At the HSE level, ordered Mg₀.₂₅Hg₀.₅Zn₀.₂₅Se in C2 (remark: doubtful: it includes the strain energy of another functional's geometry) shows a total-energy difference E − E(ordered I-42m) of -2.135 meV/atom.